Calculated properties

At the Tersoff (force field) level, SiGe (Cm) (+0.75% shear strain between [001] and [010]) shows an E_strained − E_unstrained of 0.157 meV per atom and a σ_shear of 0.312 GPa.

According to MACE-MPA-0+D3(BJ) (machine-learned potential), W₂SSe₃ (Pmn2₁) (-2.25% biaxial strain in the (001) plane, other dimensions held) has an E_strained − E_unstrained of 15.59 meV per atom and an average in-plane normal stress (+ tensile, − compressive) of -5.717 GPa.